Calculations on a neutral vacancy on the molybdenum sublattice in Sn2Mo (I4/mcm) (24-site supercell, μ_Mo at the Mo-rich limit) with hybrid DFT (HSE06) (remark: doubtful: it includes the strain energy of another functional's geometry) yield an energy of formation of 1.30 eV.

With r2SCAN+D4, we obtain for a neutral Se vacancy in CsAuCdSe2 (C2/m) (30-atom cell, from the pure elements) an energy of formation of 1.97 eV.

With hybrid DFT (HSE06), we obtain for a neutral vacancy on the germanium sublattice (site 1 of 2) in ordered Ge0.125Si0.875 (R3m) (48-site supercell, μ_Ge at the Ge-rich limit) (remark: doubtful: it includes the strain energy of another functional's geometry) an energy of formation of 4.02 eV.

Calculations on a neutral tellurium-on-selenium antisite in Fr3TeSe (P-6) (30-atom cell, μi = μi(pure element)) with DFT-PBEsol yield an energy of formation of 0.26 eV.

Calculations on a neutral hydrogen interstitial defect in MoNiF6 (R-3) (32-atom cell, μi = μi(pure element)) with r2SCAN+rVV10 yield an energy of formation of 0.56 eV.

Calculations on a neutral In vacancy in AgCu4In (F-43m) (24-atom cell, from the pure elements) with PET-OMat-S (machine-learned potential) yield an energy of formation of 1.52 eV.

Calculations on a neutral vacancy on the magnesium sublattice (site 3 of 4) in ordered Mg0.8Cd0.2Te (Cm) (30-atom cell, μi = μi(pure element)) with DFT (r2SCAN) yield an energy of formation of 4.41 eV.

With r2SCAN-L, we obtain for a neutral hafnium-on-iridium antisite in Al5IrHf (P4/mmm) (56-atom cell, μi = μi(pure element)) (remark: doubtful: it includes the strain energy of another functional's geometry) an energy of formation of 4.96 eV.

Calculations on a neutral vacancy on the germanium sublattice (site 2 of 7) in Ge13C (I-4m2) (28-site supercell, μ_C at the C-rich limit) with DFT (r2SCAN) yield an energy of formation of 2.70 eV.

With AM05, we obtain for a neutral vacancy on the antimony sublattice in ordered CsLi2As0.5Sb0.5 (Pmm2) (32-atom cell, μi = μi(pure element)) (remark: doubtful: it includes the strain energy of another functional's geometry) an energy of formation of 3.41 eV.

With MACE-MPA-0 (machine-learned potential), we obtain for a neutral vacancy on the aluminum sublattice (site 2 of 3) in ordered In0.4Al0.6P0.2Sb0.8 (Imm2) (50-atom cell, μi = μi(pure element)) an energy of formation of 1.76 eV.

With r2SCAN+rVV10, we obtain for a neutral tin-on-hafnium antisite in SnHfS2Te2 (P3m1) (24-atom cell, μi = μi(pure element)) (remark: doubtful: it includes the strain energy of another functional's geometry) an energy of formation of 3.55 eV.

Calculations on a neutral native iridium interstitial in Ga2IrBa (P6_3/mmc) (32-atom cell, μi = μi(pure element)) with MS1 (remark: doubtful: it includes the strain energy of another functional's geometry) yield an energy of formation of 1.53 eV.

Calculations on a neutral vacancy on the lithium sublattice (12-fold site) in Li10N3Br (P-6m2) (28-atom cell, μi = μi(pure element)) with DFT (r2SCAN) yield an energy of formation of 2.74 eV.

With hybrid DFT (HSE06), we obtain for a neutral vacancy on the arsenic sublattice in GaBa2AsO (P-1) (30-atom cell, μi = μi(pure element)) (remark: doubtful: it includes the strain energy of another functional's geometry) an energy of formation of 3.21 eV.

Calculations on a neutral vacancy on the iridium sublattice in IrMg6 (Cmcm) (42-site supercell, μ_Ir at the Ir-rich limit) with mBEEF (remark: doubtful: it includes the strain energy of another functional's geometry) yield an energy of formation of 2.03 eV.